{"formula": "bare Cu(111) surface", "case": "surface Cu atom (bonded to 9 Cu, and to Si of the adsorbate; 0.1 Å above the adsorbate-free surface's top heavy atom) beside reacted Si2Cl6 (split into Cl5Si2 (on Cu) and Cl (on Cu)), coverage 1.14 per nm²", "xc": "r²SCAN ΔSCF on r²SCAN+rVV10 geometries", "remark": "its lab check passed, but had no case like this; other products may be lower", "binding energy Eb of the copper 2p3/2 level with respect to the Fermi energy after calibration to one experimental line [eV]": 932.64, "Cu 2p3/2 relative binding energy (substrate line set to zero) [eV]": -0.16, "Cu 2p3/2 initial-state shift vs. the substrate line [eV]": -0.25, "ΔBE_final(Cu 2p3/2) vs. substrate peak [eV]": 0.09}